With B3LYP-D4/C-PCM with no outer waters, we obtain for Co(SO₄)(OH)(H₂O)₄⁻ (aq) (octahedral, quartet, ligand bound by 1 sulfuryl O; ligand, in any protonation state: sulfate) a bond length from Co to the ligand's sulfuryl O of 2.104 Å, a Co–OH distance of 1.948 Å, a shortest cobalt–water bond length of 2.200 Å and a maximum Co–O(water) bond length of 2.217 Å.